RPA@PBEsol//r2SCAN+rVV10 run on HBr/m-HfO2(-111) adsorption system, fluorinated surface with 18.3 fluorine atoms/nm², coverage 0.76 per nm², intact (remark: not checked against measurements; the surface is metastable, as it has a lower form) finished: E_ads (negative for stable adsorption) = -0.27 eV
rev-vdW-DF2//r2SCAN+rVV10 run on CF4 on bare low-quartz SiO2(0001) with siloxane bridges, coverage 0.70 per nm², intact (remark: not checked against measurements) finished: E_ads (negative for stable adsorption) = -0.16 eV
HSE06-D3//r2SCAN+rVV10 run on Si(100)-(2×1) with one H on each dimer atom and adsorbed ClF3, coverage 0.85 per nm², intact (remark: not checked against measurements; at best metastable, as a reacted form is lower in r2SCAN+rVV10) finished: E_ads (negative for stable adsorption) = -0.24 eV
HSE06-D3//r2SCAN+rVV10 run on AlEt3 adsorbed on hydroxylated α-Al2O3(0001), with 15.3 bridging OH per nm², coverage 0.73 per nm², intact (remark: not checked against measurements; counts from the monomer, though the vapour can be largely dimers) finished: E_ads (negative for stable adsorption) = -1.90 eV
r2SCAN+rVV10//rev-vdW-DF2 run on C2H4 adsorbed on Ru(10-15) (remark: the same calculation in rev-vdW-DF2 missed its lab check) finished: adsorption energy (negative values indicate binding) = -2.03 eV, ΔE_f [CH4(g)/H2(g) reference] = 0.59 eV